Relaxed structures from a DFT study of atomic F adsorbed on Al/Rh-terminated RhAl(110) precovered with 6.9 Al(CH3) per nm²

They can include metastable forms and reference structures, such as a clean host or a free molecule. Learned potentials proposed many of the starting structures, and made any amorphous part.

A slab (Al39C7FH21Rh32), relaxed in rev-vdW-DF2 with the first 32 atoms held:
100
Lattice="10.3569 0 0 -3.4523 9.7646 0 0 0 25" pbc="T T F"
Rh 0.863 1.221 6
Al 3.452 1.221 6
Rh 6.042 1.221 6
Al 8.631 1.221 6
Al 0 3.662 6
Rh 2.589 3.662 6
Al 5.178 3.662 6
Rh 7.768 3.662 6
Rh -0.863 6.103 6
Al 1.726 6.103 6
Rh 4.315 6.103 6
Al 6.905 6.103 6
Al -1.726 8.544 6
Rh 0.863 8.544 6
Al 3.452 8.544 6
Rh 6.042 8.544 6
Al 0 0 8.114
Rh 2.589 0 8.114
Al 5.178 0 8.114
Rh 7.768 0 8.114
Rh -0.863 2.441 8.114
Al 1.726 2.441 8.114
Rh 4.315 2.441 8.114
Al 6.905 2.441 8.114
Al -1.726 4.882 8.114
Rh 0.863 4.882 8.114
Al 3.452 4.882 8.114
Rh 6.042 4.882 8.114
Rh -2.589 7.324 8.114
Al 0 7.324 8.114
Rh 2.589 7.324 8.114
Al 5.179 7.324 8.114
Al 3.438 1.232 10.227
Rh 6.05 1.194 10.194
Al 0 3.666 10.238
Rh 2.592 3.661 10.184
Al 5.164 3.687 10.242
Rh 7.787 3.653 10.224
Rh -0.876 6.132 10.197
Al 1.754 6.085 10.203
Rh 4.335 6.087 10.198
Al 3.463 8.526 10.226
Al -1.727 8.556 10.238
Rh 0.843 8.557 10.216
Rh 6.043 8.551 10.238
Rh 0.844 1.232 10.254
Al 8.627 1.222 10.261
Al 6.895 6.092 10.256
Rh 4.259 2.438 12.294
Al 6.792 2.359 12.255
Al 1.69 2.487 12.338
Rh 0.898 4.862 12.274
Al -1.655 5 12.316
Al 5.185 7.249 12.323
Rh 2.63 7.299 12.276
Al 1.719 9.748 12.324
Al -0.008 0.029 12.351
Rh 6.101 4.832 12.399
Al 0.101 7.273 12.351
Rh -2.579 7.381 12.422
Rh 2.595 0.011 12.451
Rh 9.395 2.467 12.522
Rh 4.316 9.722 12.462
Al 3.455 4.879 13.129
Al 3.489 1.42 14.319
Al 3.32 8.322 14.313
Al 7.606 3.661 14.379
Al 0.013 4.09 14.383
Al 6.883 6.161 14.413
Al -1.524 8.434 14.372
Al 8.611 1.116 14.491
F 3.468 4.851 14.851
H 6.748 1.325 15.848
C 7.048 2.389 15.887
H 6.825 9.512 15.903
H 6.08 2.911 16.008
C 9.599 0.589 16.118
C -1.041 8.067 16.248
C 3.014 8.191 16.249
C 3.47 1.645 16.269
C 0.488 4.195 16.293
H 5.261 5.934 16.348
C 6.244 6.429 16.273
H 0.038 8.246 16.387
H -0.139 1.423 16.485
H 3.705 2.694 16.508
H 1.458 3.713 16.483
H 0.606 5.263 16.544
H -1.239 7.014 16.502
H 2.617 7.185 16.463
H 6.128 7.483 16.56
H 2.273 8.932 16.592
H 2.479 1.409 16.689
H 4.203 0.999 16.777
H 7.633 2.543 16.805
H 3.926 8.328 16.848
H 8.945 0.269 16.944
H -0.267 3.77 16.97
H 6.92 5.959 17.004
H -1.58 8.694 16.973

A slab (Al39C7FH21Rh32), relaxed in rev-vdW-DF2 with the first 32 atoms held:
100
Lattice="10.3569 0 0 -3.4523 9.7646 0 0 0 25" pbc="T T F"
Rh 0.863 1.221 6
Al 3.452 1.221 6
Rh 6.042 1.221 6
Al 8.631 1.221 6
Al 0 3.662 6
Rh 2.589 3.662 6
Al 5.178 3.662 6
Rh 7.768 3.662 6
Rh -0.863 6.103 6
Al 1.726 6.103 6
Rh 4.315 6.103 6
Al 6.905 6.103 6
Al -1.726 8.544 6
Rh 0.863 8.544 6
Al 3.452 8.544 6
Rh 6.042 8.544 6
Al 0 0 8.114
Rh 2.589 0 8.114
Al 5.178 0 8.114
Rh 7.768 0 8.114
Rh -0.863 2.441 8.114
Al 1.726 2.441 8.114
Rh 4.315 2.441 8.114
Al 6.905 2.441 8.114
Al -1.726 4.882 8.114
Rh 0.863 4.882 8.114
Al 3.452 4.882 8.114
Rh 6.042 4.882 8.114
Rh -2.589 7.324 8.114
Al 0 7.324 8.114
Rh 2.589 7.324 8.114
Al 5.179 7.324 8.114
Al 3.438 1.232 10.227
Rh 6.05 1.194 10.194
Al 0 3.666 10.238
Rh 2.592 3.661 10.184
Al 5.164 3.687 10.241
Rh 7.787 3.653 10.224
Rh -0.877 6.132 10.197
Al 1.753 6.085 10.203
Rh 4.335 6.087 10.198
Al 3.463 8.526 10.226
Al -1.727 8.556 10.239
Rh 0.843 8.557 10.216
Rh 6.043 8.551 10.238
Rh 0.843 1.232 10.254
Al 8.626 1.222 10.261
Al 6.895 6.092 10.256
Rh 4.259 2.438 12.293
Al 6.791 2.359 12.255
Al 1.689 2.488 12.337
Rh 0.898 4.863 12.274
Al -1.656 5 12.316
Al 5.184 7.249 12.324
Rh 2.629 7.299 12.275
Al 1.719 9.749 12.324
Al -0.008 0.029 12.351
Rh 6.101 4.831 12.399
Al 0.1 7.273 12.352
Rh -2.579 7.381 12.423
Rh 2.594 0.012 12.451
Rh 9.394 2.467 12.523
Rh 4.315 9.722 12.461
Al 3.454 4.88 13.128
Al 3.487 1.423 14.319
Al 3.318 8.322 14.313
Al 7.606 3.659 14.379
Al 0.012 4.093 14.384
Al 6.884 6.159 14.413
Al -1.527 8.437 14.372
Al 8.61 1.115 14.491
F 3.469 4.852 14.85
H 6.742 1.327 15.851
C 7.046 2.39 15.889
H 6.809 9.497 15.908
H 6.08 2.916 16.01
C 9.593 0.583 16.12
C 3.009 8.191 16.248
C 3.46 1.656 16.267
C 0.482 4.207 16.294
H 5.251 5.934 16.338
C 6.239 6.418 16.273
C -1.046 8.076 16.25
H 0.041 8.206 16.373
H -0.136 1.411 16.485
H 3.716 2.7 16.505
H 1.48 3.782 16.477
H -1.292 7.04 16.527
H 2.602 7.189 16.461
H 0.535 5.277 16.555
H 6.134 7.471 16.57
H 2.275 8.939 16.592
H 2.459 1.446 16.677
H 4.171 0.994 16.785
H 7.633 2.543 16.806
H 3.921 8.319 16.848
H 8.934 0.272 16.946
H -0.246 3.732 16.968
H 6.906 5.934 17.003
H -1.545 8.744 16.968

A slab (Al39C7FH21Rh32), relaxed in rev-vdW-DF2 with the first 32 atoms held:
100
Lattice="10.3569 0 0 -3.4523 9.7646 0 0 0 25" pbc="T T F"
Rh 0.863 1.221 6
Al 3.452 1.221 6
Rh 6.042 1.221 6
Al 8.631 1.221 6
Al 0 3.662 6
Rh 2.589 3.662 6
Al 5.178 3.662 6
Rh 7.768 3.662 6
Rh -0.863 6.103 6
Al 1.726 6.103 6
Rh 4.315 6.103 6
Al 6.905 6.103 6
Al -1.726 8.544 6
Rh 0.863 8.544 6
Al 3.452 8.544 6
Rh 6.042 8.544 6
Al 0 0 8.114
Rh 2.589 0 8.114
Al 5.178 0 8.114
Rh 7.768 0 8.114
Rh -0.863 2.441 8.114
Al 1.726 2.441 8.114
Rh 4.315 2.441 8.114
Al 6.905 2.441 8.114
Al -1.726 4.882 8.114
Rh 0.863 4.882 8.114
Al 3.452 4.882 8.114
Rh 6.042 4.882 8.114
Rh -2.589 7.324 8.114
Al 0 7.324 8.114
Rh 2.589 7.324 8.114
Al 5.179 7.324 8.114
Al 3.438 1.232 10.227
Rh 6.049 1.194 10.194
Al 0 3.666 10.238
Rh 2.592 3.661 10.184
Al 5.164 3.687 10.242
Rh 7.787 3.653 10.224
Rh -0.877 6.133 10.197
Al 1.753 6.085 10.203
Rh 4.335 6.087 10.198
Al 3.463 8.526 10.226
Al -1.727 8.556 10.239
Rh 0.843 8.557 10.216
Rh 6.043 8.552 10.238
Rh 0.843 1.232 10.254
Al 8.626 1.222 10.261
Al 6.895 6.092 10.256
Rh 4.259 2.438 12.294
Al 6.791 2.359 12.255
Al 1.689 2.487 12.338
Rh 0.898 4.863 12.275
Al -1.656 5 12.316
Al 5.184 7.25 12.323
Rh 2.629 7.299 12.276
Al 1.719 9.749 12.324
Al -0.009 0.029 12.352
Rh 6.101 4.832 12.399
Al 0.1 7.273 12.352
Rh -2.58 7.381 12.422
Rh 2.594 0.011 12.452
Rh 9.394 2.468 12.523
Rh 4.315 9.723 12.462
Al 3.454 4.879 13.128
Al 3.487 1.422 14.319
Al 3.318 8.323 14.312
Al 7.605 3.662 14.379
Al 0.012 4.09 14.384
Al 6.88 6.161 14.414
Al -1.527 8.436 14.373
Al 8.608 1.117 14.491
F 3.468 4.851 14.85
H 6.745 1.323 15.848
C 7.045 2.388 15.886
H 6.805 9.497 15.907
H 6.076 2.91 16.003
C 9.595 0.588 16.118
C 3.006 8.194 16.248
C 3.467 1.651 16.268
C 0.485 4.201 16.293
H 5.253 5.927 16.343
C 6.233 6.428 16.271
C -1.052 8.074 16.252
H 0.027 8.246 16.393
H -0.126 1.415 16.474
H 3.703 2.7 16.505
H 1.472 3.753 16.478
H -1.26 7.025 16.512
H 2.628 7.182 16.464
H 0.564 5.27 16.552
H 6.107 7.482 16.555
H 2.247 8.921 16.58
H 2.476 1.418 16.688
H 4.198 1.005 16.779
H 7.628 2.543 16.805
H 3.91 8.355 16.853
H 8.94 0.286 16.95
H -0.253 3.743 16.969
H 6.91 5.965 17.005
H -1.589 8.71 16.971

A slab (Al39C7FH21Rh32), relaxed in rev-vdW-DF2 with the first 32 atoms held:
100
Lattice="10.3569 0 0 -3.4523 9.7646 0 0 0 25" pbc="T T F"
Rh 0.863 1.221 6
Al 3.452 1.221 6
Rh 6.042 1.221 6
Al 8.631 1.221 6
Al 0 3.662 6
Rh 2.589 3.662 6
Al 5.178 3.662 6
Rh 7.768 3.662 6
Rh -0.863 6.103 6
Al 1.726 6.103 6
Rh 4.315 6.103 6
Al 6.905 6.103 6
Al -1.726 8.544 6
Rh 0.863 8.544 6
Al 3.452 8.544 6
Rh 6.042 8.544 6
Al 0 0 8.114
Rh 2.589 0 8.114
Al 5.178 0 8.114
Rh 7.768 0 8.114
Rh -0.863 2.441 8.114
Al 1.726 2.441 8.114
Rh 4.315 2.441 8.114
Al 6.905 2.441 8.114
Al -1.726 4.882 8.114
Rh 0.863 4.882 8.114
Al 3.452 4.882 8.114
Rh 6.042 4.882 8.114
Rh -2.589 7.324 8.114
Al 0 7.324 8.114
Rh 2.589 7.324 8.114
Al 5.179 7.324 8.114
Rh 0.896 1.207 10.2
Rh 6.065 1.217 10.204
Al 8.648 1.211 10.222
Al 0.025 3.651 10.221
Rh 2.569 3.671 10.208
Al 5.156 3.673 10.235
Rh 7.761 3.659 10.18
Rh -0.885 6.091 10.179
Al 1.72 6.093 10.248
Rh 4.279 6.139 10.244
Al 6.897 6.101 10.248
Rh 0.894 8.546 10.204
Rh 6.041 8.533 10.242
Al 3.43 1.233 10.253
Al -1.721 8.547 10.268
Al 3.459 8.55 10.267
Al -0.008 7.288 12.193
Al 0.043 0.019 12.282
Al 5.201 0.125 12.306
Rh -0.841 2.412 12.262
Rh 4.287 2.486 12.308
Al 6.905 2.451 12.321
Rh 5.995 4.841 12.32
Al 8.577 4.792 12.312
Al 3.4 4.888 12.333
Rh 0.824 4.894 12.362
Rh -2.533 7.288 12.437
Al 5.252 7.272 12.383
Rh -0.799 9.724 12.418
Rh 7.801 0.002 12.467
Rh 2.547 7.4 12.54
Al 1.734 2.435 13.126
Al 8.796 1.424 14.311
Al 5.13 3.639 14.286
Al 1.642 5.936 14.421
Al -2.025 8.81 14.383
Al -1.126 6.226 14.498
Al 3.66 8.499 14.457
Al 0.672 8.605 14.459
F 1.698 2.404 14.847
H 5.793 0.434 15.891
H 7.952 4.515 15.934
C 1.429 9.591 16.033
H 5.21 7.361 16.105
C 8.857 1.765 16.24
C 5.117 3.588 16.245
C -1.827 5.423 16.162
C 4.33 8.014 16.241
H 4.079 0.553 16.251
C 1.95 5.407 16.299
C -2.297 9.136 16.32
H -0.862 2.644 16.413
H 1.471 4.425 16.442
H 1.222 0.455 16.498
H 3.017 5.298 16.538
H 5.904 2.92 16.629
H 4.149 3.205 16.602
H 7.849 6.142 16.646
H 7.86 1.973 16.662
H 5.289 4.584 16.684
H 7.083 8.767 16.666
H 9.288 0.925 16.8
H 3.586 7.457 16.826
H 4.64 8.886 16.832
H -1.034 5.162 16.878
H -1.523 8.638 16.923
H 1.577 8.954 16.917
H 1.511 6.124 17.009

A slab (Al39C7H21Rh32), relaxed in rev-vdW-DF2 with the first 32 atoms held:
99
Lattice="10.3569 0 0 -3.4523 9.7646 0 0 0 25" pbc="T T F"
Rh 0.863 1.221 6
Al 3.452 1.221 6
Rh 6.042 1.221 6
Al 8.631 1.221 6
Al 0 3.662 6
Rh 2.589 3.662 6
Al 5.178 3.662 6
Rh 7.768 3.662 6
Rh -0.863 6.103 6
Al 1.726 6.103 6
Rh 4.315 6.103 6
Al 6.905 6.103 6
Al -1.726 8.544 6
Rh 0.863 8.544 6
Al 3.452 8.544 6
Rh 6.042 8.544 6
Al 0 0 8.114
Rh 2.589 0 8.114
Al 5.178 0 8.114
Rh 7.768 0 8.114
Rh -0.863 2.441 8.114
Al 1.726 2.441 8.114
Rh 4.315 2.441 8.114
Al 6.905 2.441 8.114
Al -1.726 4.882 8.114
Rh 0.863 4.882 8.114
Al 3.452 4.882 8.114
Rh 6.042 4.882 8.114
Rh -2.589 7.324 8.114
Al 0 7.324 8.114
Rh 2.589 7.324 8.114
Al 5.179 7.324 8.114
Al 3.438 1.227 10.226
Rh 6.052 1.193 10.198
Al -0.003 3.666 10.235
Rh 2.599 3.665 10.201
Al 5.181 3.67 10.232
Rh 7.788 3.652 10.228
Rh -0.879 6.134 10.198
Al 1.74 6.096 10.199
Rh 4.337 6.08 10.218
Al 3.462 8.528 10.225
Rh 6.04 8.548 10.241
Al -1.73 8.557 10.236
Rh 0.841 8.557 10.218
Rh 0.846 1.236 10.256
Al 8.629 1.222 10.259
Al 6.899 6.092 10.255
Al -0.007 0.03 12.349
Rh 4.262 2.413 12.301
Al 6.798 2.356 12.261
Rh 0.876 4.86 12.272
Al -1.661 5.001 12.31
Al 0.093 7.276 12.349
Rh 2.624 7.324 12.281
Al 5.191 7.264 12.343
Al 1.717 9.749 12.324
Al 1.679 2.479 12.354
Rh 6.112 4.825 12.413
Rh -2.585 7.379 12.429
Rh 2.586 0.005 12.454
Rh 9.396 2.468 12.534
Al 3.47 4.875 12.481
Rh 4.322 9.728 12.464
Al 3.478 1.396 14.319
Al 3.319 8.355 14.312
Al 7.62 3.665 14.394
Al -0.005 4.093 14.386
Al 6.888 6.162 14.421
Al -1.53 8.432 14.374
Al 8.626 1.11 14.488
H 6.734 1.34 15.84
C 7.031 2.404 15.898
H 6.816 9.523 15.945
H 6.064 2.924 16.029
C 9.578 0.595 16.143
C 3.448 1.643 16.271
C 0.559 4.235 16.275
C 6.211 6.427 16.274
C -1.059 8.074 16.259
C 2.993 8.222 16.251
H 1.569 3.823 16.428
H 5.225 5.938 16.355
H 0.026 8.213 16.39
H -0.174 1.434 16.523
H 3.727 2.676 16.535
H 0.598 5.307 16.531
H -1.297 7.034 16.534
H 2.536 7.245 16.477
H 6.089 7.482 16.559
H 2.288 9.001 16.589
H 2.444 1.449 16.681
H 4.147 0.967 16.788
H 7.619 2.545 16.816
H 3.905 8.316 16.858
H 8.907 0.272 16.953
H -0.125 3.749 16.986
H 6.874 5.958 17.017
H -1.569 8.734 16.976
